DFT results

We ran PET-OMat-S (machine-learned potential) on ordered RbKSe0.5S0.5 in Pmn21 (+0.5% biaxial strain parallel to (010)) and found that its V/N is 35.8 A^3/atom. We ran OFR2 on HfLaSrBaO6 in Cm and found that its V/N is 15.8 A^3/atom. We ran DFT (LDA) on VZr2B4 in Immm (+2.4% biaxial strain parallel to (001)) and found that its V/N is 10.9 A^3/atom. We ran r2SCAN+SOC on TiPd7 in Fm-3m (+3% biaxial strain in the (001) plane) and found that its DOS near EF (about ±0.2 eV) is 0.942 states/eV per atom, its energy difference ΔE with respect to the unstrained lattice is 12.02 meV atom⁻¹ and its ⟨σ∥⟩ (tension positive) is 4.322 GPa. When Bi3Y4Sb in Cmmm is calculated with DFT-PBEsol, the DOS near EF (about ±0.2 eV) is 0.147 states/eV per atom, the Voigt–Reuss–Hill shear modulus is 34.10 GPa, the Young's modulus E in the Hill approximation is 86.25 GPa, the polycrystalline Poisson's ratio ν (Hill average) is 0.265, the longitudinal sound velocity vl (polycrystalline) is 3.727 km/s and the polycrystalline transverse sound velocity is 2.109 km/s. We ran DFT (LDA) on SrCaS4 in P2/c and found that its formation enthalpy is -1.53 eV/atom. We ran TPSS on W2Ta in Fd-3m and found that its DOS near EF (about ±0.2 eV) is 0.891 states/eV per atom. We ran DFT-PBEsol on NbV in Cmmm (keeping the TaNb lattice) and found that its average nearest-neighbor distance ⟨dNN⟩ is 2.835 angstrom and its mean distance between the vanadium site and the 8 closest atoms is 2.839 angstrom.